Task: estimate the r2SCAN meta-GGA result for BeZnSi2N4 (Pc).
Answer: bulk modulus 221 GPa

Task: estimate the r2SCAN meta-GGA result for TiGeSi (Fdd2).
Answer: bulk modulus 135 GPa

Task: estimate the r2SCAN meta-GGA result for scheelite-type sodium technetate(VII) (I4_1/a).
Answer: bulk modulus 32 GPa

Task: estimate the r2SCAN meta-GGA result for PtZrGe (Pnma).
Answer: bulk modulus 182 GPa

Task: estimate the r2SCAN meta-GGA result for Ni4CoH (R-3m).
Answer: bulk modulus 220 GPa

Q: What does r2SCAN meta-GGA give for RuAlSrO5 (C2/c)?
A: The bulk modulus is 129 GPa.

Q: What does DFT (PBEsol) give for GaZnCr4C2 (P-6m2)?
A: The bulk modulus is 202 GPa.

Q: What does r2SCAN meta-GGA give for LaCa2N2 (R-3m)?
A: The bulk modulus is 49 GPa.

Task: estimate the r2SCAN meta-GGA result for tricalcium tungstate (R-3).
Answer: bulk modulus 119 GPa

Task: estimate the r²SCAN+rVV10 result for AlRb6Sb3 (P2_1/m).
Answer: bulk modulus 16 GPa

Task: estimate the r2SCAN meta-GGA result for SnPtS (Pca2_1).
Answer: bulk modulus 126 GPa

Q: What does r2SCAN meta-GGA give for Ti4SiN2 (Cmcm)?
A: The bulk modulus is 206 GPa.

Task: estimate the r²SCAN+rVV10 result for Pd2KAs2 (I4/mmm).
Answer: bulk modulus 76 GPa

Q: What does r2SCAN meta-GGA give for MoYN2 (C2/m)?
A: The bulk modulus is 240 GPa.

Q: What does r2SCAN meta-GGA give for Sc2ZnS (P63/mmc)?
A: The bulk modulus is 82 GPa.

Task: estimate the r2SCAN meta-GGA result for IrFeCa2O6 double perovskite.
Answer: bulk modulus 172 GPa

Q: What does r2SCAN meta-GGA give for Sr5Ga3 (I4/mcm)?
A: The bulk modulus is 26 GPa.

Q: What does r2SCAN meta-GGA give for Pt7Ca3B2 (R-3m)?
A: The bulk modulus is 155 GPa.

Task: estimate the r²SCAN+rVV10 result for calcium hafnium sulfide (Pnma).
Answer: bulk modulus 80 GPa

Q: What does r2SCAN meta-GGA give for Ge7Si25 (P1)?
A: The bulk modulus is 92 GPa.

Task: estimate the r2SCAN meta-GGA result for CuIr2Sc3 (Cmmm).
Answer: bulk modulus 146 GPa

Task: estimate the r2SCAN meta-GGA result for mercury polonide (Fm-3m).
Answer: bulk modulus 49 GPa

Task: estimate the r2SCAN meta-GGA result for Ti3Sc5N8 (R-3m).
Answer: bulk modulus 243 GPa

In experiments on RbMnF3 (Pm-3m), the bulk modulus is 67.5 GPa (single crystal, 300 K, from measured elastic constants, sound velocity).
Task: estimate the r²SCAN+rVV10 result for perovskite rubidium manganese trifluoride (Pm-3m).
Answer: bulk modulus 73 GPa

Experimentally, GaS (P63/mmc) has a bulk modulus of 37 GPa.
Q: What does r²SCAN+D4 give for GaS (R-3m)?
A: The bulk modulus is 35 GPa.

Q: What does DFT (PBEsol) give for C14 Ir2Mg?
A: The bulk modulus is 217 GPa.

Task: estimate the r2SCAN meta-GGA result for Al2GaAs3 (Cc).
Answer: bulk modulus 75 GPa

Q: What does r2SCAN meta-GGA give for NbTaCu6Se8 (P-4m2)?
A: The bulk modulus is 38 GPa.

Q: What does r2SCAN meta-GGA give for Ta3Ti5Ba3LiO21 (Cmc2_1)?
A: The bulk modulus is 155 GPa.

Task: estimate the r²SCAN+rVV10 result for TeSe2 (P-3m1).
Answer: bulk modulus 31 GPa

Task: estimate the r²SCAN+rVV10 result for tetragonal tin monophosphide.
Answer: bulk modulus 69 GPa

Q: What does r²SCAN+rVV10 give for CdClF (P4/nmm)?
A: The bulk modulus is 47 GPa.